formula	system	theory	remark	length of the diffusive jump over the energy barrier [Å]	largest net atomic displacement in the glass network on barrier crossing [Å]	single-hop migration barrier from the shallower site (coarser settings) [eV]	energy barrier for that single jump from its lower-energy side at coarser settings [eV]
compacted amorphous SiO₂	one Xe atom, single-cell bottleneck in a ring containing 8 silicon and 8 oxygen atoms, center-to-nearest-atom distance 1.76 Å in the pristine glass, closest approach 2.69 Å between Xe and O	r2SCAN+rVV10	the glass is a bond-switching model	3.2	0.7	0.39	1.81